First-principles data

- Ti2GeO6 (space group Ibam): r2SCAN meta-GGA depth of the self-trapped electron's level 1.55 eV, electron self-trapping energy 0.53 eV, self-trapping energy of an electron on a metal or metalloid 0.53 eV
- K3SbO3 (space group P213): r²SCAN+rVV10 shear modulus 11 GPa, Young's modulus 30 GPa
- BeZnSe2 (space group Pmn21): r2SCAN meta-GGA density 4.86 g/cm³, cohesive energy 3.45 eV/atom
- PdLa2 (space group C2/m): BEEF-vdW volume 30.6 Å³/atom
- Pd2Fe (space group P-3m1): r2SCAN meta-GGA density 10.47 g/cm³, energy above competing phases 52 meV/atom, cohesive energy 4.40 eV/atom, states at Fermi level 0.64 per eV per atom
- Mn2WSi (space group Fm-3m), (111) surface, no spin: r2SCAN meta-GGA surface energy 3.63 J/m2
- Zr4Co7Ga (space group Amm2): r2SCAN meta-GGA shear modulus 46 GPa, Young's modulus 126 GPa
- MgNi3Cu2 (space group R3m): r2SCAN meta-GGA shear modulus 67 GPa, Young's modulus 175 GPa
- In2AuPdRh(001) slab (space group Amm2): the study of adsorption in HSE06+D4 (starting from r²SCAN+rVV10's structures) adsorption energy of H by HSE06+D4 -0.48 eV
- Bi2Ge3Se6 (space group R-3m): r²SCAN+D4 volume 25.6 Å³/atom
- Nb5Ga23BePO48 (space group P1): r2SCAN meta-GGA theoretical band gap 0.40 eV
- AgK2(10-13) slab (space group P63/mmc): r²SCAN+rVV10 work function 2.35 eV
- Mg15Ga4O21 (space group Cm): HSE06 hybrid DFT energy of formation -2.58 eV/atom
- Th3O4Te2 (space group I4/mmm): r²SCAN+rVV10 net moment 0.00 μB/atom
- Ir4BiPb3O14 (space group R-3m), neutral O vacancy defect (Vac_{O}): r²SCAN with the RPA's correction energy of a vacancy of O with the RPA's correction 0.82 eV
- RbGaO2 (space group I-42d): an optimally tuned hybrid (PBE-based) tuned share of exact exchange at short range 27.6 %, spread of the Wannier function that it's tuned on 2.94 Å²
- ScPd5Si (space group P4/mmm), (112) surface: RPBE adsorption energy of whole CO2 in RPBE -0.24 eV
- VLi2F6 (space group P42/mnm): r²SCAN+rVV10 (remark: the magnetic order is undecided) net moment 0.11 μB/atom
- Pd2Th3Ge4 (space group C2/m): r2SCAN meta-GGA net moment 0.00 μB/atom
- (XeF2)(TeF6) (space group R-3), (2-1-16) surface: r²SCAN+rVV10 surface energy 0.10 J/m2
- CaB5C2N2H3 (space group Cm): HSE06 hybrid DFT theoretical band gap 3.03 eV
- GaInTi6 (space group P-6m2): DFT (PBEsol) volume 16.6 Å³/atom
- TaIr2 (space group Pnma), (210) surface: DFT-LDA work function 5.31 eV
- CuLuO3(100) slab (space group Pnma): r²SCAN+U+rVV10 surface energy 1.46 J/m2
- Hf5Hg4N4 (space group R-3m): r2SCAN meta-GGA volume 15.7 Å³/atom
- Sc4Hf3TaN8 (space group R-3m): r2SCAN meta-GGA shear modulus 186 GPa, Young's modulus 448 GPa
- Ni3O2(BO3) (space group Pbam): r²SCAN+U net moment 0.33 μB/atom
- Ca2SrGeS4 (space group P31): r2SCAN meta-GGA density 3.15 g/cm³, energy above competing phases 46 meV/atom, cohesive energy 4.61 eV/atom
- Mg4Te3Se (space group P-4m2): r²SCAN+rVV10 density 3.70 g/cm³, energy above competing phases 19 meV/atom, cohesive energy 3.31 eV/atom
- CuLaOSe (space group P4/nmm): HSE06 hybrid DFT energy of formation -2.20 eV/atom
- BaSi7P10 (space group P1): r²SCAN+rVV10 shear modulus 43 GPa, Young's modulus 104 GPa
- GeSbTe (space group P3m1): HSE06 hybrid DFT theoretical least direct gap 0.64 eV